DFT results

| Formula | Symmetry | Method | Result |
|---|---|---|---|
| MgPt4Zn8 | I4/mmm, #139 | r²SCAN | principal component of the electric field gradient at the magnesium site 0.64 ×10²¹ V/m²; EFG asymmetry parameter η at the Mg site 0.00; abs(CQ) for Mg 3.06 MHz; highest NQR transition frequency for Mg 0.917 MHz |
| ZnGaON | Pca2_1, #29 | r²SCAN | principal component of the electric field gradient at the zinc site -4.90 ×10²¹ V/m²; EFG asymmetry parameter η at the Zn site 0.28; abs(CQ) for Zn 14.5 MHz; highest NQR transition frequency for Zn 4.27 MHz; principal component of the electric field gradient at the gallium site 6.65 ×10²¹ V/m²; EFG asymmetry parameter η at the Ga site 0.06 |
| BiIn4Te3 | I4/mmm, #139 | r2SCAN+rVV10 | principal component of the electric field gradient at the bismuth site 3.16 ×10²¹ V/m²; EFG asymmetry parameter η at the Bi site 0.00; abs(CQ) for Bi 32.2 MHz; highest NQR transition frequency for Bi 5.37 MHz |
| Zr5Sb | Cmmm, #65 | r²SCAN | principal component of the electric field gradient at the antimony site -1.04 ×10²¹ V/m²; EFG asymmetry parameter η at the Sb site 0.53; abs(CQ) for Sb 13.7 MHz; highest NQR transition frequency for Sb 3.90 MHz |
| Ca3Ta4O12F2 | R-3m, #166 | r²SCAN | principal component of the electric field gradient at the calcium site -4.49 ×10²¹ V/m²; EFG asymmetry parameter η at the Ca site 0.29; abs(CQ) for Ca 4.43 MHz; highest NQR transition frequency for Ca 0.941 MHz; principal component of the electric field gradient at the fluorine site -1.81 ×10²¹ V/m²; EFG asymmetry parameter η at the F site 0.00 |
| Rb2VO(P2O7) | Pnma, #62 | r2SCAN+U | principal component of the electric field gradient at the vanadium site 8.13 ×10²¹ V/m²; EFG asymmetry parameter η at the V site 0.02; abs(CQ) for V 10.2 MHz; highest NQR transition frequency for V 2.19 MHz; principal component of the electric field gradient at the phosphorus site 5.89 ×10²¹ V/m²; EFG asymmetry parameter η at the P site 0.74 |
| Fe2NiCu | Pmmm | r²SCAN | principal component of the electric field gradient at the iron site 4.70 ×10²¹ V/m²; EFG asymmetry parameter η at the Fe site 0.08; principal component of the electric field gradient at the nickel site 2.17 ×10²¹ V/m²; EFG asymmetry parameter η at the Ni site 0.73; abs(CQ) for Ni 8.50 MHz; highest NQR transition frequency for Ni 4.61 MHz |
| La2CoRhN | P4/mmm, #123 | r²SCAN | principal component of the electric field gradient at the lanthanum site -25.7 ×10²¹ V/m²; EFG asymmetry parameter η at the La site 0.14; abs(CQ) for La 128 MHz; highest NQR transition frequency for La 27.4 MHz; principal component of the electric field gradient at the cobalt site -11.4 ×10²¹ V/m²; EFG asymmetry parameter η at the Co site 0.00 |
| Sc3CoGe3 | C2/m, #12 | r²SCAN | principal component of the electric field gradient at the cobalt site 4.40 ×10²¹ V/m²; EFG asymmetry parameter η at the Co site 0.96; abs(CQ) for Co 44.6 MHz; highest NQR transition frequency for Co 8.61 MHz |
| ZrTa3C4 | I4/mmm, #139 | r²SCAN | principal component of the electric field gradient at the zirconium site 2.72 ×10²¹ V/m²; EFG asymmetry parameter η at the Zr site 0.00; abs(CQ) for Zr 11.6 MHz; highest NQR transition frequency for Zr 3.48 MHz |
| Mg2Au4Ga | C2/m, #12 | r²SCAN | principal component of the electric field gradient at the magnesium site 1.03 ×10²¹ V/m²; EFG asymmetry parameter η at the Mg site 0.21; abs(CQ) for Mg 4.94 MHz; highest NQR transition frequency for Mg 1.47 MHz; principal component of the electric field gradient at the gallium site -4.09 ×10²¹ V/m²; EFG asymmetry parameter η at the Ga site 0.19 |
| Cs2CdMnBr6 | R-3m, #166 | r2SCAN+U+rVV10 | principal component of the electric field gradient at the cadmium site -0.49 ×10²¹ V/m²; EFG asymmetry parameter η at the Cd site 0.07 |
| Sc2MoMn3 | C2/m, #12 | r²SCAN | principal component of the electric field gradient at the scandium site 1.34 ×10²¹ V/m²; EFG asymmetry parameter η at the Sc site 0.47; abs(CQ) for Sc 7.13 MHz; highest NQR transition frequency for Sc 1.49 MHz; principal component of the electric field gradient at the molybdenum site -5.59 ×10²¹ V/m²; EFG asymmetry parameter η at the Mo site 0.67 |
| Sr2NpZrO6 | C2/m, #12 | r2SCAN+U | principal component of the electric field gradient at the strontium site -5.86 ×10²¹ V/m²; EFG asymmetry parameter η at the Sr site 0.57; abs(CQ) for Sr 43.2 MHz; highest NQR transition frequency for Sr 7.01 MHz; principal component of the electric field gradient at the zirconium site -2.36 ×10²¹ V/m²; EFG asymmetry parameter η at the Zr site 0.01 |
| Tl3CrSb2Te6 | C2/m, #12 | r2SCAN+rVV10 | principal component of the electric field gradient at the chromium site 0.48 ×10²¹ V/m²; EFG asymmetry parameter η at the Cr site 0.33; abs(CQ) for Cr 1.73 MHz; highest NQR transition frequency for Cr 0.881 MHz; principal component of the electric field gradient at the antimony site 0.69 ×10²¹ V/m²; EFG asymmetry parameter η at the Sb site 0.42 |
| TiGeSe | P4/nmm, #129 | r²SCAN | principal component of the electric field gradient at the titanium site -2.46 ×10²¹ V/m²; EFG asymmetry parameter η at the Ti site 0.00; abs(CQ) for Ti 14.7 MHz; highest NQR transition frequency for Ti 3.15 MHz; principal component of the electric field gradient at the germanium site -11.2 ×10²¹ V/m²; EFG asymmetry parameter η at the Ge site 0.00 |